Compound, Symmetry, Case, Functional, Result, expt.
silver pyrovanadate (Ag4V2O7), P-3m1, -, DFT-PBE, mass per unit volume 4.766 g/cm^3; average nearest-neighbor distance ⟨d_NN⟩ 1.913 Å; a-axis length 5.827 Å; c-axis lattice parameter 7.646 Å; average first-shell bond length around the Ag site 2.767 Å, -
Ga4NPAs2, R3m, -, DFT-r2SCAN, mass per unit volume 5.120 g/cm^3; average nearest-neighbor distance ⟨d_NN⟩ 2.242 Å; a-axis length 3.787 Å; c-axis lattice parameter 37.10 Å; average first-shell bond length around the Ga site 2.309 Å, -
sodium hydride (NaH), Fm-3m, -0.75% isotropic strain within the (001) plane, DFT-PBEsol, mass per unit volume 1.462 g/cm^3; average nearest-neighbor distance ⟨d_NN⟩ 2.379 Å; shortest Na–X distance (X in the first shell) 2.379 Å; maximum first-shell bond length around sodium 2.407 Å; ε_⊥ (normal to the (001) plane) 0.390 %, "unstrained NaH (rock-salt, Fm-3m): density 1.363 g/cm³"
TaZrS4, P-6m2, -, PBE+D3(BJ), mass per unit volume 5.504 g/cm^3; average nearest-neighbor distance ⟨d_NN⟩ 2.518 Å; a-axis length 3.412 Å; c-axis lattice parameter 11.98 Å; average nearest-neighbor distance at the 6-coordinate Zr site 2.541 Å, -